- Ag₂HgSiTe₄ [No. 121]: PET-OMAD-S (machine-learned potential) lowest optical phonon frequency at Γ (imaginary shown as negative) 21.75 cm⁻¹
- FeTe, 2D slab: PBE lowest optical phonon frequency at Γ (imaginary shown as negative) 85.51 cm⁻¹
- Pb2SnS2Te [Imm2]: PET-OMat-S (machine-learned potential) lowest optical phonon frequency at Γ (imaginary shown as negative) -110.3 cm⁻¹
- GeSSe [No. 9]: PBE lowest optical phonon frequency at Γ (imaginary shown as negative) 58.47 cm⁻¹